Computed values

r2SCAN with a full core hole gives an O atom (of a hydroxyl; neighbours Ga at 1.96 Å (which has 5 O), Ga at 2.09 Å (5 O), In at 2.19 Å (6 O); H at 0.989 Å; 0.99 Å from the defect) at interstitial H (charge +1; as a hydroxyl; nearest metals Ga at 2.6 Å, Ga at 2.6 Å, In at 2.7 Å, Zn at 2.8 Å and Ga at 2.8 Å) in amorphous InGaZnO_x (In/Ga/Zn molar ratio 2/3/1) (1 eV broadening, energy scale calibrated to ZnO's measured peak) (remark: not checked against measurements; a learned potential made the glass; includes a lasting rearrangement of the glass) an O K-edge XANES peak height (absolute cross section, peak 1 of 3) of 1.01 Mb, an O K-edge XAS peak cross-section (peak 2 of 3) of 0.99 Mb and an O K-edge absorption cross section at the 3rd of 3 peaks of 1.14 Mb. r2SCAN with half a core hole gives an O atom (neighbours Ga at 2.00 Å (which has 5 O), Zn at 2.01 Å (4 O), In at 2.06 Å (4 O), Zn at 2.06 Å (4 O); 1.72 Å from the defect) at an O vacancy (charge +2; the missing O was bonded to 2 In and 2 Zn; nearest metals Zn at 2.2 Å, In at 2.2 Å, Zn at 2.6 Å, In at 2.6 Å and Ga at 3.3 Å) in amorphous In-Ga-Zn oxide (In:Ga:Zn = 5:1:6) (1 eV broadening, energy scale calibrated to ZnO's measured peak) (remark: not checked against measurements; a learned potential made the glass) an O K-edge XANES peak height (absolute cross section, peak 1 of 2) of 1.36 Mb and an O K-edge XAS peak cross-section (peak 2 of 2) of 0.52 Mb. r2SCAN with a full core hole gives an O atom (neighbours Zn at 1.98 Å (which has 4 O), In at 2.08 Å (5 O), In at 2.13 Å (5 O), In at 2.54 Å (4 O); 3.09 Å from the defect) at an O vacancy (charge 0; the missing O was bonded to 3 In; nearest metals In at 1.9 Å, In at 2.0 Å, In at 2.1 Å, Zn at 2.9 Å and Ga at 3.4 Å) in InGaZnO4 (amorphous, quench rate = 3 K/ps) (1 eV broadening, energy scale calibrated to ZnO's measured peak) (remark: not checked against measurements; a learned potential made the glass) an O K-edge XANES peak height (absolute cross section, peak 1 of 4) of 0.91 Mb, an O K-edge XAS peak cross-section (peak 2 of 4) of 0.96 Mb, an O K-edge absorption cross section at the 3rd of 4 peaks of 0.71 Mb and an O K-edge XAS peak cross-section (peak 4 of 4) of 0.44 Mb. r2SCAN with a full core hole predicts that an O atom (neighbours Zn at 1.97 Å (which has 4 O), In at 2.04 Å (6 O), In at 2.09 Å (5 O)) in amorphous InGaZnO_x (In/Ga/Zn molar ratio 2/1/2) (defect-free, quenched sample 6, 1 eV broadening, energy scale calibrated to ZnO's measured peak) (remark: not checked against measurements; a learned potential made the glass) has an O K-edge XANES peak height (absolute cross section, peak 1 of 4) of 0.97 Mb, an O K-edge XAS peak cross-section (peak 2 of 4) of 0.86 Mb, an O K-edge absorption cross section at the 3rd of 4 peaks of 0.79 Mb and an O K-edge XAS peak cross-section (peak 4 of 4) of 0.44 Mb. r2SCAN with half a core hole gives an O atom (neighbours In at 2.09 Å (which has 5 O), Zn at 2.11 Å (5 O), In at 2.12 Å (5 O), In at 2.19 Å (6 O)) in amorphous oxide of In and Zn in the atomic ratio 1:1 (defect-free, quenched sample 6, 1 eV broadening, energy scale calibrated to ZnO's measured peak) (remark: not checked against measurements; a learned potential made the glass) an O K-edge XANES peak height (absolute cross section, peak 1 of 3) of 1.13 Mb, an O K-edge XAS peak cross-section (peak 2 of 3) of 0.97 Mb and an O K-edge absorption cross section at the 3rd of 3 peaks of 0.85 Mb. r2SCAN with a full core hole predicts that an O atom (neighbours Ga at 1.89 Å (which has 4 O), In at 2.25 Å (6 O), In at 2.26 Å (6 O), In at 2.36 Å (6 O)) in amorphous In-Ga oxide (In:Ga = 2:1) (defect-free, quenched sample 8, 1 eV broadening, energy scale calibrated to ZnO's measured peak) (remark: not checked against measurements; a learned potential made the glass) has an O K-edge XANES peak height (absolute cross section, peak 1 of 3) of 1.19 Mb, an O K-edge XAS peak cross-section (peak 2 of 3) of 0.92 Mb and an O K-edge absorption cross section at the 3rd of 3 peaks of 1.00 Mb. r2SCAN with half a core hole gives an O atom (neighbours Ga at 1.84 Å (which has 4 O), Ga at 1.84 Å (4 O), Zn at 1.96 Å (5 O)) in amorphous InGaZnO_x (In/Ga/Zn molar ratio 1/4/1) (defect-free, quenched sample 6, rearranged to a lower form, 1 eV broadening, energy scale calibrated to ZnO's measured peak) (remark: not checked against measurements; a learned potential made the glass) an O K-edge XANES peak height (absolute cross section, peak 1 of 3) of 1.29 Mb, an O K-edge XAS peak cross-section (peak 2 of 3) of 1.21 Mb and an O K-edge absorption cross section at the 3rd of 3 peaks of 0.51 Mb. r2SCAN with a full core hole gives the mean spectrum of 8 random O atoms in amorphous InGaZnO_x (In/Ga/Zn molar ratio 1/3/6) (defect-free, quenched sample 5, 1 eV broadening, energy scale calibrated to ZnO's measured peak) (remark: not checked against measurements; a learned potential made the glass) a height of the only peak in the O K-edge absorption cross-section of 1.00 Mb. r2SCAN with a full core hole gives an O atom (of a hydroxyl; neighbours Ga at 1.88 Å (which has 5 O), Zn at 2.12 Å (4 O); H at 0.970 Å; 0.97 Å from the defect) at interstitial H (charge +1; as a hydroxyl; nearest metals Ga at 2.4 Å, Zn at 2.7 Å, Ga at 2.8 Å, Zn at 2.8 Å and Ga at 3.4 Å) in amorphous oxide of Ga and Zn in the atomic ratio 1:1 (1 eV broadening, energy scale calibrated to ZnO's measured peak) (remark: not checked against measurements; a learned potential made the glass) an O K-edge XANES peak height (absolute cross section, peak 1 of 2) of 1.59 Mb and an O K-edge XAS peak cross-section (peak 2 of 2) of 0.76 Mb. r2SCAN with half a core hole predicts that an O atom (neighbours Ga at 1.89 Å (which has 4 O), Zn at 1.96 Å (4 O), Zn at 2.07 Å (4 O), In at 2.38 Å (3 O); 3.18 Å from the defect) at an O vacancy (charge 0; the missing O was bonded to 2 In and 2 Zn; nearest metals In at 1.6 Å, Zn at 1.8 Å, In at 2.3 Å, Zn at 2.5 Å and Zn at 3.4 Å) in amorphous In-Ga-Zn oxide (In:Ga:Zn = 2:1:3) (1 eV broadening, energy scale calibrated to ZnO's measured peak) (remark: not checked against measurements; a learned potential made the glass) has an O K-edge XANES peak height (absolute cross section, peak 1 of 3) of 1.42 Mb, an O K-edge XAS peak cross-section (peak 2 of 3) of 0.79 Mb and an O K-edge absorption cross section at the 3rd of 3 peaks of 0.49 Mb. r2SCAN with half a core hole predicts that an O atom (neighbours Ga at 1.85 Å (which has 4 O), Zn at 2.06 Å (4 O), In at 2.08 Å (5 O)) in amorphous InGaZnO_x (In/Ga/Zn molar ratio 3/1/2) (defect-free, quenched sample 6, 1 eV broadening, energy scale calibrated to ZnO's measured peak) (remark: not checked against measurements; a learned potential made the glass) has an O K-edge XANES peak height (absolute cross section, peak 1 of 2) of 1.07 Mb and an O K-edge XAS peak cross-section (peak 2 of 2) of 1.15 Mb. LAK with a full core hole on r2SCAN geometries predicts that an O atom (neighbours Zn at 1.92 Å (which has 4 O), Zn at 1.99 Å (5 O), Zn at 2.09 Å (5 O), Zn at 2.12 Å (5 O)) in amorphous oxide of In and Zn in the atomic ratio 1:5 (defect-free, quenched sample 1, 1 eV broadening, energy scale calibrated to ZnO's measured peak) (remark: not checked against measurements; a learned potential made the glass) has an O K-edge XANES peak height (absolute cross section, peak 1 of 3) of 1.17 Mb, an O K-edge XAS peak cross-section (peak 2 of 3) of 0.89 Mb and an O K-edge absorption cross section at the 3rd of 3 peaks of 0.38 Mb. r2SCAN with a full core hole gives an O atom (neighbours Ga at 1.81 Å (which has 4 O), Ga at 1.86 Å (5 O), Ga at 2.15 Å (5 O)) in amorphous Ga2O3 (defect-free, quenched sample 6, 1 eV broadening, energy scale calibrated to ZnO's measured peak) (remark: not checked against measurements; a learned potential made the glass) an O K-edge XANES peak height (absolute cross section, peak 1 of 4) of 1.13 Mb, an O K-edge XAS peak cross-section (peak 2 of 4) of 0.96 Mb, an O K-edge absorption cross section at the 3rd of 4 peaks of 0.84 Mb and an O K-edge XAS peak cross-section (peak 4 of 4) of 0.39 Mb. LAK with a full core hole on r2SCAN geometries gives an O atom (neighbours Ga at 1.85 Å (which has 4 O), Zn at 1.93 Å (4 O), Zn at 1.94 Å (4 O)) in amorphous oxide of Ga and Zn in the atomic ratio 1:2 (defect-free, quenched sample 7, 1 eV broadening, energy scale calibrated to ZnO's measured peak) (remark: not checked against measurements; a learned potential made the glass) an O K-edge XANES peak height (absolute cross section, peak 1 of 2) of 1.21 Mb and an O K-edge XAS peak cross-section (peak 2 of 2) of 0.49 Mb. r2SCAN with a full core hole predicts that an O atom (neighbours Ga at 1.86 Å (which has 4 O), Ga at 1.88 Å (4 O), In at 2.10 Å (6 O); 2.23 Å from the defect) at an O vacancy (charge 0; the missing O was bonded to 3 In and 1 Ga; nearest metals In at 1.7 Å, Ga at 2.1 Å, In at 2.3 Å, In at 2.4 Å and Ga at 3.0 Å) in amorphous In-Ga oxide (In:Ga = 1:2) (1 eV broadening, energy scale calibrated to ZnO's measured peak) (remark: not checked against measurements; a learned potential made the glass) has an O K-edge XANES peak height (absolute cross section, peak 1 of 3) of 1.00 Mb, an O K-edge XAS peak cross-section (peak 2 of 3) of 0.93 Mb and an O K-edge absorption cross section at the 3rd of 3 peaks of 0.42 Mb.